## tetragonal W₂LaSiGeC [P4mm, No. 99], in the LaCr₂SiGeC lattice
vdW-DF2 results
DOS near EF (about ±0.2 eV): 0.524 states/eV per atom

## rhombohedral Zn₅Be₂Se₂Te₅ [R3m, No. 160]
PET-OMat-S (machine-learned potential) results
remark: without LO-TO splitting
highest phonon wavenumber at q = 0 (without LO–TO splitting): 505 cm⁻¹